Simulation summary

Calculations on As_S in LaSAt (space group R-3m) (1 in 8) with rVV10 yield a total magnetization of the cell of 1 Bohr magnetons and a maximum site-projected spin moment of 0.410 Bohr magnetons.

Calculations on Ga6PAs4Sb (space group Cm) with HSE06 yield a calculated largest energy gap near the Fermi level of 0.850 eV and a calculated E_LUMO − E_HOMO of 0.850 eV.

Calculations on NbNiSi2 (space group P4/nmm) with r2SCAN (remark: doubtful) yield an atomic volume of 13.7 Å³/atom.

Calculations on SrRh2O6 (space group P-31m) with rev-vdW-DF2 (remark: doubtful: it includes the strain energy of another functional's geometry) yield a formation energy from the elements of -1.38 eV atom⁻¹.

Calculations on the (100) facet of PdZn3 (space group I4/mmm) (3.7 Å film) with r²SCAN+SOC yield a workfunction of 4.31 eV.

With PBEsol, we obtain for BaFeN3 (space group C2/m) an atomic volume of 18.2 Å³/atom.

With HSE06, we obtain for Co2PtNi8 (space group C2/m) (remark: doubtful: the cells may be in different spin or electronic states, so their differences needn't come from the stated change) a net magnetization of 0.96 Bohr magnetons per atom.

Calculations on CuClI (space group P-1) with PET-MAD-S 1.6 (machine-learned potential) yield a formation energy from the elements of -0.52 eV atom⁻¹.

With TM, we obtain for Hf_Zr (7-fold site) in Zr5Sn4 (space group P6_3/mcm) (1 in 20) a density of electronic states g(E) within roughly 0.4 eV on either side of the Fermi level of 0.593 states/eV per atom.

Calculations on neutral Hg_I (site 4 of 5) in AgHg2I5 (space group P1) (32-atom cell, from the pure elements) with HSE06 (remark: doubtful: it includes the strain energy of another functional's geometry) yield a formation energy E_f of 1.51 eV.

Calculations on Se_Al in chalcopyrite copper aluminum disulfide (1 in 8) with r2SCAN yield a maximum site-projected spin moment of 0.193 Bohr magnetons.

Calculations on Cu_Mg (10-fold site) in BaMg9Al3 (space group C2/m) (1 in 36) with HSEsol (remark: doubtful) yield a density of electronic states g(E) within roughly 0.4 eV on either side of the Fermi level of 0.356 states/eV per atom.

Calculations on ordered PtIn0.5Ga1.5 (space group Pn-3m) with r2SCAN yield an alloy formation enthalpy from the Fm-3m parent compounds PtIn2 and PtGa2 of 54.94 meV atom⁻¹.

Calculations on a (101) film of Sc2O (about 12 Å thick) with HSE06 yield a workfunction of 3.09 eV.

With HSE06, we obtain for MgSc2Sn2 (space group P4/mbm) a calculated energy gap of 0.00 eV.

Calculations on Ga_Cd (site 4 of 4) in Cd4HgSeTe4 (space group Cm) (1 in 12) with PBEsol (remark: doubtful) yield an energy of substitution of 0.68 eV.